DFT results

1. TiMn2Ga3, (100) film, about 8 Å thick ({110} on the underlying tetragonal axes): SOGGA (remark: doubtful) density of states within about 0.2 eV of the Fermi energy 0.702 states/eV per atom, spin polarisation in the vicinity of the Fermi level -10.75 %, highest spin moment of any atom 2.990 μB
2. monoclinic ordered Ga₀.₅Al₀.₁₂₅In₀.₃₇₅As₀.₅Sb₀.₅ (space group Cm, No. 8): r2SCAN meta-GGA atomic volume 28.6 Å3/atom
3. rhombohedral Sc₄C₂F (space group R3̄m, No. 166), neutral carbon-site vacancy, supercell size: 28 atoms: HSE06 hybrid DFT density of states within about 0.4 eV of the Fermi energy 0.485 states/eV per atom
4. rhombohedral Zr₆NbC₇ (space group R3̄m, No. 166), neutral carbon-site vacancy (site 4 of 4), supercell size: 42 atoms: r2SCAN+SOC density of states within about 0.4 eV of the Fermi energy 0.216 states/eV per atom
5. tetragonal ordered RbCl₀.₈I₀.₂ (space group I4/mmm, No. 139): PET-OMat-S (machine-learned potential) Voigt–Reuss–Hill shear modulus 6.63 GPa, isotropic Young's modulus in the Voigt–Reuss–Hill (VRH) scheme 16.85 GPa, elastic stiffness constant C11 20.64 GPa, elastic stiffness constant C12 11.47 GPa, elastic stiffness constant C13 4.53 GPa, elastic stiffness constant C33 27.90 GPa
6. monoclinic ordered GaSe₀.₅S₀.₅ (space group P2/m, No. 10), two-dimensional (2D) nanosheet, 1 ML: evGW0@r2SCAN calculated minimum direct energy gap 4.368 eV
7. trigonal ordered Ga₁.₅Al₁.₅N₂As (space group P3m1, No. 156), tin on the aluminum site (next to 3 N), 1/9 substitution: HSE06 hybrid DFT density of states within about 0.4 eV of the Fermi energy 0.067 states/eV per atom
8. hexagonal Sc₃CoAl₃Sn₂ (101̄0) (space group P6̄2m, No. 189), film thickness 6.0 Å: HSE06 hybrid DFT density of states within about 0.2 eV of the Fermi energy 0.408 states/eV per atom
9. HfZr2Ir2Cu (space group C2/m): SevenNet-0 (machine-learned potential) (remark: doubtful: it relaxed to a cell whose proportions differ from the given one's by over 8%) Voigt–Reuss–Hill shear modulus 22.83 GPa, isotropic Young's modulus in the Voigt–Reuss–Hill (VRH) scheme 65.21 GPa, highest Gamma-point phonon wavenumber of the calculated cell 178.1 1/cm, Poisson's ratio (Hill) 0.428, longitudinal wave speed cL in a polycrystal 3.809 km s⁻¹, shear sound speed (polycrystalline) 1.352 km s⁻¹
10. monoclinic Ru₅Ge (space group P2/m, No. 10): LAK density of states within about 0.4 eV of the Fermi energy 1.013 states/eV per atom
11. AgZn₂GaS₄, slab model of the (100) surface, ~11 Å slab cut parallel to {110} of the tetragonal parent structure, with O occupying the outermost S sites: r2SCAN meta-GGA ionization energy 6.67 eV
12. ordered Hg₀.₇₅Zn₀.₂₅S, slab model of the (010) surface, thickness: approx. 8 Å, indexing: ordered cell: r2SCAN meta-GGA ionization energy 5.90 eV
13. tetragonal Ag₈As (space group I4/mmm, No. 139), platinum on the silver site (next to 11 Ag and 1 As), 1/24 substitution: r2SCAN+SOC (remark: doubtful: it includes the strain energy of another functional's geometry) substitution energy E_sub -0.19 eV
14. monoclinic Ba₃Sc₂Bi₄ (010) (space group C2/m, No. 12), film thickness 4.9 Å: HISS electron affinity (EA) 2.60 eV
15. Ba3Fe3Si2TaO14 (space group P321), neutral Ba vacancy, 46-atom cell: GGA-PBEsol (remark: not the ground state; doubtful: the cell isn't fully relaxed) net spin magnetic moment per cell 28 μB, highest spin moment of any atom 3.665 μB
16. rhombohedral ordered GaP₀.₄Sb₀.₆ (112̄0) (space group R3m, No. 160), film thickness 6.2 Å: HSE06 hybrid DFT electron affinity (EA) 4.52 eV